DFT results

CaAg10Al2 (Fmmm, #69) by DFT-r2SCAN → 11 component of the elastic stiffness tensor in Voigt notation 139 GPa, 12 component of the elastic stiffness tensor in Voigt notation 65.8 GPa, 13 component of the elastic stiffness tensor in Voigt notation 60.6 GPa, 22 component of the elastic stiffness tensor in Voigt notation 127 GPa, 23 component of the elastic stiffness tensor in Voigt notation 86.1 GPa, 33 component of the elastic stiffness tensor in Voigt notation 118 GPa
LaMg11Ag (C2/m, #12) by DFT-r2SCAN → 46 component of the elastic stiffness tensor in Voigt notation 0.2 GPa
Dy(SeO3)Cl (Pnma, #62) by DFT-r2SCAN → 44 component of the elastic stiffness tensor in Voigt notation 20.3 GPa, 55 component of the elastic stiffness tensor in Voigt notation 39.5 GPa, 66 component of the elastic stiffness tensor in Voigt notation 6.1 GPa
Ba5Sn2P6 (Pbam, #55) by r2SCAN+rVV10 → 11 component of the elastic stiffness tensor in Voigt notation 82.3 GPa, 12 component of the elastic stiffness tensor in Voigt notation 28.4 GPa, 13 component of the elastic stiffness tensor in Voigt notation 20.7 GPa, 22 component of the elastic stiffness tensor in Voigt notation 75.2 GPa, 23 component of the elastic stiffness tensor in Voigt notation 23.6 GPa, 33 component of the elastic stiffness tensor in Voigt notation 82.6 GPa